With CHGNet 0.3.0+D3(BJ) (machine-learned potential), we obtain for ordered Zn<sub>0.25</sub>Cd<sub>0.75</sub>Se (I-42m) (-2.4% uniaxial strain along [110], other dimensions held) a strain energy of 1.971 meV atom⁻¹ and a uniaxial stress σ (positive in tension) of -1.052 GPa.